Calculated properties

Compound & Symmetry & Functional & Remark & Result & experiment \\
\hline
Cu2FeI4 & I-42m & HSE06 & - & calculated direct gap E$_{g}$^dir 2.50 eV; calculated E$_{g}$ (with SOC) 2.50 eV & - \\
AgMg$_{2}$InSe$_{4}$ & Cm & HSE06 & - & calculated direct gap E$_{g}$^dir 1.16 eV & - \\
Ga$_{5}$As$_{3}$Te$_{3}$ & Cm & HSE06 & - & calculated direct gap E$_{g}$^dir 0.18 eV & - \\
gamma-silicon nitride & Fd$\bar{3}$m & HSE06 & - & calculated direct gap E$_{g}$^dir 4.82 eV; crystal density 4.06 g/cm^3; energy relative to competing phases 138 meV atom⁻¹ & band gap 4.8 eV (c (cubic)), density 4 g/cm³ (cubic spinel, X-ray density, X-ray diffraction) \\
LaSiTe$_{3}$ & P2$_{1}$/c & HSE06 & - & calculated direct gap E$_{g}$^dir 2.31 eV; calculated E$_{g}$ (with SOC) 1.85 eV & - \\
SrCaFeTaO$_{6}$ & P2$_{1}$ & HSE06 & - & calculated direct gap E$_{g}$^dir 3.72 eV & - \\
La2Sn2O7 & Fd-3m & HSEsol & - & calculated direct gap E$_{g}$^dir 4.59 eV; calculated E$_{g}$ (with SOC) 4.58 eV; crystal density 6.95 g/cm^3; energy relative to competing phases -120 meV atom⁻¹ & band gap 4.5 eV (pyrochlore) \\
Sn$_{5}$S$_{6}$ & C2/m & r2SCAN+rVV10 & - & calculated direct gap E$_{g}$^dir 0.47 eV & - \\
Zn$_{2}$GeS$_{4}$ & I$\bar{4}$ & HSE06 & - & calculated direct gap E$_{g}$^dir 3.11 eV; calculated E$_{g}$ (with SOC) 3.08 eV; crystal density 3.75 g/cm^3; energy relative to competing phases 32 meV atom⁻¹ & - \\
Sr-hardystonite (strontium zinc silicate) & - & r2SCAN0 & - & calculated direct gap E$_{g}$^dir 7.36 eV; crystal density 4.15 g/cm^3; energy relative to competing phases -26 meV atom⁻¹ & - \\
PbSb2O6-type strontium metaantimonate & P$\bar{3}$1m & HSE06 & - & calculated direct gap E$_{g}$^dir 5.13 eV; crystal density 5.43 g/cm^3; energy relative to competing phases -127 meV atom⁻¹ & - \\
ZnBeTe$_{2}$ & I$\bar{4}$2d & HSEsol & - & calculated direct gap E$_{g}$^dir 2.69 eV; calculated E$_{g}$ (with SOC) 2.36 eV; crystal density 5.53 g/cm^3; energy relative to competing phases 8 meV atom⁻¹ & - \\
BaFeF$_{4}$ & Cmc2$_{1}$ & HSE06 & - & calculated direct gap E$_{g}$^dir 4.01 eV & - \\
BaCu2O3 & Cmmm & r2SCAN+U & - & calculated direct gap E$_{g}$^dir 1.87 eV; calculated E$_{g}$ (with SOC) 1.47 eV & - \\
Cd$_{2}$SnSiP$_{4}$ & I$\bar{4}$ & HSE06 & - & calculated direct gap E$_{g}$^dir 1.98 eV & - \\
NaSm$_{3}$Ti$_{2}$Sb$_{2}$O$_{14}$ & P2/c & HSE06 & 4f levels left out & calculated direct gap E$_{g}$^dir 4.05 eV; calculated E$_{g}$ (with SOC) 4.02 eV & - \\
Na$_{3}$CaFeO$_{4}$ & P$\bar{1}$ & r2SCAN+U & - & calculated direct gap E$_{g}$^dir 2.77 eV & - \\
Ca$_{2}$PBr & R$\bar{3}$m & HSE06 & - & calculated direct gap E$_{g}$^dir 2.65 eV & - \\
SrBi$_{2}$Ta$_{2}$O$_{9}$ (strontium bismuth tantalate) & I4/mmm & HSE06 & - & calculated direct gap E$_{g}$^dir 4.18 eV & SrBi2Ta2O9 (Cmc21): band gap 3.94 eV (photoconductivity) \\
Li4Fe(P3O9)2·4H2O & P-1 & r2SCAN+U & - & calculated direct gap E$_{g}$^dir 3.62 eV & - \\
LiSrLaF$_{6}$ & P3 & HSE06 & - & calculated direct gap E$_{g}$^dir 9.67 eV; crystal density 4.78 g/cm^3; energy relative to competing phases 48 meV atom⁻¹ & - \\
Sb2S3 & Pnma & HSE06+D3 & - & calculated direct gap E$_{g}$^dir 1.68 eV; crystal density 4.91 g/cm^3; energy relative to competing phases -82 meV atom⁻¹ & smallest direct gap 1.72 eV (single crystal, direct, optical absorption), density 4.64 g/cm³ (black, 298 K) \\
CaZrTi$_{2}$O$_{7}$ & P$\bar{1}$ & r²SCAN & - & calculated direct gap E$_{g}$^dir 3.48 eV & - \\
Hf$_{2}$TiO$_{6}$ & P4$_{2}$/mnm & HSE06 & - & calculated direct gap E$_{g}$^dir 4.38 eV; calculated E$_{g}$ (with SOC) 4.35 eV & - \\